{"compound": "hexagonal TiMoS₂Te₂", "space_group": "No. 187", "system": "Sb substitutional on Mo (SbMo), 1/4 substitution", "method": "LDA", "DOS within ~0.4 eV of E_F [states/eV per atom]": 0.583}
{"compound": "Au3InGaSn", "space_group": "P21/m", "system": "neutral Sn-on-Ga antisite, 24-atom cell", "method": "r²SCAN", "DOS within ~0.4 eV of E_F [states/eV per atom]": 0.331}
{"compound": "TiIr3O8", "space_group": "R-3", "system": "N substituting for O (next to 3 Ir), 1 in 16", "method": "optB88-vdW", "DOS within ~0.4 eV of E_F [states/eV per atom]": 0.416}
{"compound": "rhombohedral SrMgNiGa", "space_group": "No. 160", "system": "neutral Ni antisite on the Mg site (NiMg), supercell of 32 atoms", "method": "PBEsol", "DOS within ~0.4 eV of E_F [states/eV per atom]": 0.666}
{"compound": "orthorhombic La₂Ag₄ZnAl₃", "space_group": "No. 21", "system": "neutral Al vacancy (VAl) (5-fold site), supercell of 30 atoms", "method": "PBEsol", "DOS within ~0.4 eV of E_F [states/eV per atom]": 0.707}
{"compound": "TaW4Ge2Si8", "space_group": "I4/mmm", "method": "AM05", "DOS within ~0.4 eV of E_F [states/eV per atom]": 0.190}
{"compound": "tetragonal Pd₃Au₄Bi", "space_group": "No. 139", "method": "HISS", "DOS within ~0.4 eV of E_F [states/eV per atom]": 0.304}
{"compound": "tetragonal WRu₂Ni", "space_group": "No. 123", "method": "optB86b-vdW", "DOS within ~0.4 eV of E_F [states/eV per atom]": 0.735}
{"compound": "Sc2IrCrO8", "space_group": "Cmmm", "system": "Cl substituting for O (next to 1 Cr and 2 Sc), 12.5% Cl", "method": "r²SCAN", "remark": "doubtful", "DOS within ~0.4 eV of E_F [states/eV per atom]": 0.292, "cell spin magnetic moment [μB]": 0.003, "maximum spin magnetic moment on a single atom [μB]": 1.950, "spin polarization near the Fermi level [%]": 11.58}
{"compound": "tetragonal V₂N", "space_group": "No. 136", "method": "HSE06", "DOS within ~0.4 eV of E_F [states/eV per atom]": 0.583}
{"compound": "monoclinic Ca₂YPt₉", "space_group": "No. 12", "system": "Hf substitutional on Ca (HfCa), 1/6 substitution", "method": "HSE06", "DOS within ~0.4 eV of E_F [states/eV per atom]": 0.522}
{"compound": "tetragonal Zr₂Si", "space_group": "No. 140", "system": "Bi substitutional on Si (BiSi), 1/8 substitution", "method": "LDA", "DOS within ~0.4 eV of E_F [states/eV per atom]": 0.565}